1. Si (Fd-3m), oxygen replacing silicon at the Frank partial dislocation bordering an inserted extra plane, Burgers vector 1/3⟨111⟩, line along ⟨110⟩, fault plane (111), core structure: 5/7 ring, with every atom fourfold, one defect per 15.4 Å of line: HSE06 on r²SCAN geometries (remark: the same calculation in r2SCAN missed its lab check) binding energy to the dislocation (positive if they attract, charge 0) 2.27 eV
2. SiC (P6_3mc), He interstitial at an a-type TED, polytype 4H, 1/3⟨11-20⟩(1-100) slip system, ξ = [0001], minimum-energy core among those found, linear defect density of 1 per 10.1 Å: r²SCAN (remark: this method missed its lab check in Si; may not be converged with the cell's size; a better reconstructed core would probably bind less) binding energy to the dislocation (positive if they attract, charge 0) 1.54 eV